DFT results

ωB97M-V//r²SCAN+rVV10 predicts that AlHMe2 adsorbed on fluorinated monoclinic HfO2(-111), with 18.3 F per nm² (not dissociated, surface concentration 0.76E14 cm-2) (remark: not checked against measurements; counts from the monomer, though the vapour can be largely dimers; the surface is metastable, as it has a lower form; at best metastable, as a reacted form is lower in r2SCAN+rVV10; a bond of the surface opens) has an Ead (negative values indicate attraction to the surface) of -1.74 eV.
PBE0-D3(BJ) predicts that gaseous Hf(nBu)Cl3 has a Hf-C bond distance, center to ligand of 2.161 Å, a Hf-Cl bond distance, center to ligand of 2.317 Å, an intrinsic atomic orbital charge on the central Hf of 1.29 e and an atoms-in-molecules (AIM) charge of the central Hf atom of 2.36 e.